First-principles data

1. CaMg4Ga [Pmma]: DFT (r2SCAN) real part of the dielectric function at 633 nm -20, absorptive part ε2 of the complex permittivity for 633 nm light 26
2. YZr4N4 [I4/m]: DFT (r2SCAN) electric field gradient (EFG) Vzz at nitrogen nuclei 0.31 ×10²¹ V/m², ηQ(N) 0.52, magnitude of CQ(N) 0.155 MHz, highest-frequency N NQR line 0.137 MHz
3. RaAl2Sn2 [I4/mmm]: DFT (r2SCAN) heat of formation -0.3 eV per atom
4. Rb2TeF8 [Imm2]: hybrid DFT (HSE06) calculated energy band gap 5.2 eV